Calculated properties

1. silanol-terminated SiO2 (α-cristobalite, (101) face) with 4.9 single ≡Si–OH sites per nm², C atom (bonded to H, 2 C and Sc; C-C 1.41 Å, C-Sc 2.49 Å; one of 10 alike) of intact adsorbed ScCp3, adsorbed at an areal density of 0.61/nm²: r²SCAN ΔSCF on r²SCAN+rVV10 geometries (remark: not checked against measurements; partly dissociated, with a bond stretched by over 18%) core-level C 1s binding-energy shift (relative to C bonded to H, 2 C and Sc in gaseous ScCp3) -0.29 eV, initial-state part of the C 1s shift (relative to C bonded to H, 2 C and Sc in gaseous ScCp3) 0.19 eV
2. the aqueous cleavage of the Si-N bond of Si(CH3)(OH)2-NHSiH3 (a cluster model of SiCN) by HF2⁻ with NH4⁺, 3 further explicit waters, etchant at 1 mol/L, its parts already together, associative path: r²SCAN-D4/SMD//B3LYP-D4 (remark: this method missed its lab check) Gibbs energy of the reactant complex relative to the separated reactants (25 °C) 18.8 kJ/mol, Gibbs energy of the first transition state relative to the separated reactants (Si-F forms, 25 °C) 54.0 kJ/mol, Gibbs energy of the first intermediate relative to the separated reactants (adduct, 25 °C) 48.9 kJ/mol, Gibbs energy of the second transition state relative to the separated reactants (H transfer, 25 °C) 47.5 kJ/mol, Gibbs energy of the second intermediate relative to the separated reactants (adduct, 25 °C) 9.3 kJ/mol, Gibbs energy of the product complex relative to the separated reactants (25 °C) -34.7 kJ/mol
3. am-HfO2 with a surface OH concentration of 6.7 per nm², C atom (bonded to 3 H and F) of intact adsorbed CH3F, adsorbed at an areal density of 0.84/nm²: r²SCAN on r²SCAN+rVV10 geometries (remark: one small patch, and a learned potential made the glass; less sure, as electrons probably drifted into a level that the hole pulls down) Bader charge of C (with the core hole, counting its charge) -0.51 e, adsorbate's gain of Bader electrons with the core hole (which overstates the charge transfer) 0.15
4. H_i in a-InGaSnZnO (In:Ga:Sn:Zn = 2:1:1:2), mean for O sites in In3Sn1 coordination: r2SCAN (remark: a learned potential made the glass; not checked against measurements) energy relative to the average O site (charge +1) 0.45 eV
5. Si(100)-(2×1), with one F on each dimer atom, Al atom (bonded to O and 2 C, and to F of the surface) of intact adsorbed AlMe2(OiPr), coverage 0.85 per nm²: HSE06 ΔSCF on r²SCAN+rVV10 geometries (remark: not checked against measurements; at best metastable, as a reacted form is lower) core-level Al 2p3/2 binding-energy shift (relative to Al bonded to O and 2 C in gaseous AlMe2(OiPr)) 0.90 eV
6. amorphous La2Hf2O7, reaction La-O + NH3 → La-NH2 + H-O of one molecule with one La-O bond, at one 2.41 Å bond picked for a low transition state and for a low product, with the attacked La bonded to 6 O, and the leaving O to 1 Hf and 2 La at angles of 86° and 117° to the bond: r²SCAN+rVV10 (remark: barely checked against measurements; a learned potential made the glass; other bonds change too; probably about 0.2 eV too low, to judge by coupled cluster on molecules; the search is unsure in glasses with a metal; next to no barrier is left with zero-point energy) activation barrier (from the molecule's lowest state beside the bond) 0.15 eV
7. monoclinic zirconium dioxide (#14), defect pair of silicon replacing zirconium and yttrium replacing zirconium (SiZr–YZr), charge 0, spin 1/2, about C1 symmetry, nucleus: Zr with 7 O at 2.05 to 2.31 Å, 2.12 Å from the atom with the most spin: r²SCAN on HSE06 geometries (remark: a lower, rearranged state exists) quadrupole coupling eQVzz/h of ⁹¹Zr -28.5 MHz, net spin on the atom (in its Voronoi cell) -0.014 electrons
8. gaseous Si(O)MeF, name: fluoro(methyl)oxosilicon: binary-encounter-Bethe (BEB) theory on G0W0 levels//ωB97X-D3(BJ) (remark: not checked against measurements) electron-impact ionization rate coefficient (Maxwellian electrons, kT = 2 eV) 9.3e-17 m³/s, electron-impact ionization rate coefficient (Maxwellian electrons, kT = 3 eV) 9.8e-16 m³/s, electron-impact ionization rate coefficient (Maxwellian electrons, kT = 5 eV) 7.8e-15 m³/s, electron-impact ionization rate coefficient (Maxwellian electrons, kT = 10 eV) 4.8e-14 m³/s
9. the reaction N2* → 2 N* on Al/Cu-terminated η2-CuAl(001) (axes b < c < a): harmonic transition-state theory on rev-vdW-DF2 (remark: this method missed its lab check on barriers) log10 of the forward rate constant in s⁻¹ (200 °C) -4.7, log10 of the forward rate constant in s⁻¹ (300 °C) -1.9, log10 of the forward rate constant in s⁻¹ (400 °C) 0.1, log10 of the backward rate constant in s⁻¹ (300 °C, per site at unit coverages) -6.4, log10 of the reaction probability per collision from the gas (300 °C) -15.2
10. CH3O-covered Al-terminated Ni2Al3(10-11), slab cell with a surface area of 1.21 nm²: optB88-vdW//rev-vdW-DF2 (remark: not checked against measurements; the surface itself rearranges; at best metastable in rev-vdW-DF2; the program warned about an electronic state; may be far too high, as forms that rebuild the surface were set aside) mean formation energy per adsorbate (12.4 per nm², against CH4(g), H2O(g) and H2(g)) 0.02 eV
11. elementary step Ru(C6H6)* → Ru* + C6H6* on the Al/Ru-terminated RuAl(110) slab: harmonic transition-state theory on optB88-vdW//rev-vdW-DF2 (remark: the same calculation in rev-vdW-DF2 missed its lab check on barriers) log10 of the forward rate constant in s⁻¹ (200 °C) 0.4, log10 of the forward rate constant in s⁻¹ (300 °C) 2.4, log10 of the forward rate constant in s⁻¹ (400 °C) 3.8, log10 of the backward rate constant in s⁻¹ (300 °C, per site at unit coverages) 8.9
12. germanium, defect pair of substitutional indium and substitutional sulfur (InGe–SGe), at the measured lattice, charge 0, spin 1/2, about C3v symmetry, nucleus: In with 3 Ge at 2.56 Å and 1 S at 2.65 Å, part of the defect, 4.03 Å from the atom with the most spin: r²SCAN on HSE06 geometries (remark: the cell is far too small for this state; sensitive to the k-mesh; rough, as it's sensitive to the k-mesh; the isotropic part lacks core polarization; in a test radical the isotropic part was over 25% off the all-electron value) isotropic ¹¹⁵In hyperfine coupling a 38.1 MHz, axial ¹¹⁵In hyperfine coupling b (A∥ = a + 2b) 1.17 MHz
13. Si–N bond cleavage in the silicon oxynitride cluster model Si(OSiH3)3-NHSiH3 by H2PO4⁻ in aqueous solution, associative attack at 1 molar etchant, with 3 more water molecules included explicitly: ωB97M-V/C-PCM//B3LYP-D4 (remark: this method missed its lab check; ωB97M-V's Si-N barriers are far below those from measured etch rates) Gibbs energy barrier at 25 °C (largest rise from the reactants or any minimum reached first) 68.0 kJ/mol, log10 of the Eyring rate per bond in s⁻¹ (25 °C, 1 mol/L of etchant) 0.9
14. migration of Al along a Σ3 [1-10](111) symmetric tilt grain boundary in fcc-Ir: r2SCAN (remark: this method missed its lab check) migration barrier of the pair of substitutional Al and a vacancy on Ir sites (along [1-10]) 2.45 eV, migration barrier of the pair of substitutional Al and a vacancy on Ir sites (along [11-2]) 2.45 eV
15. gaseous AlCl(NCO), name: chloro(isocyanato)aluminium: G0W0@ωB97X-D3(BJ)//ωB97X-D3(BJ) (remark: not checked against measurements) binding energy of occupied level 7 (counted from the highest, with levels of like energy grouped) 17.3 eV, binding energy of occupied level 8 (counted from the highest, with levels of like energy grouped) 18.6 eV, binding energy of occupied level 9 (counted from the highest, with levels of like energy grouped) 25.2 eV, binding energy of occupied level 10 (counted from the highest, with levels of like energy grouped) 28.9 eV, binding energy of occupied level 11 (counted from the highest, with levels of like energy grouped) 34.1 eV
16. Sc substituted for a single top-layer Ti atom at the Si/Ti-terminated (131) face of C54-structured TiSi2, axis convention a < b < c: rev-vdW-DF2 height of Sc above the clean surface's top atoms 0.21 Å, displacement of Sc from the lattice site 0.26 Å, distance from Sc to the nearest Si 2.67 Å, distance from Sc to the nearest Ti 3.24 Å, Bader charge of Sc 1.33 e, largest displacement of a host atom 0.10 Å